Computed values

Formula & Symmetry & Functional & Remark & Mixing energy relative to CsLiHgTe$_{2}$ and RbLiHgTe$_{2}$ in the Cmme structure [meV per atom] \\
\hline
CsRbLi2Hg2Te4 & Cmm2 & PBEsol+D3(BJ) & doubtful: it includes the strain energy of another functional's geometry & 1.713 \\